When Ta replacing Hf (Ta_Hf) in ordered Hf0.5Zr0.5O2 [No. 7] (polar orthorhombic phase, Hf and Zr in alternate (001) planes, charge 0, spin 1/2, about C1 symmetry, nucleus: Ta with 7 O at 2.03 to 2.27 Å, part of the defect and with the most spin) is calculated with DD-PBE0 on HSE06 geometries (remark: transition-metal guests' couplings missed their lab check; much of the isotropic part may be the PAW potential's error; the PAW potential made test molecules' isotropic parts too large; the orbital term is left out, and may be large; the isotropic part lacks core polarization), the isotropic ¹⁸¹Ta hyperfine coupling a is -530 MHz.